DFT results

Crystal & Symmetry & Method & Partial DOS of Y 4d states at E_F per eV and Y atom & Partial DOS of Co 3d states at E_F per eV and Co atom & Partial DOS of Cu 3d states at E_F per eV and Cu atom \\
\hline
YCo₂Cu & No. 160 & r2SCAN meta-GGA & 0.51 & 0.42 & 0.10 \\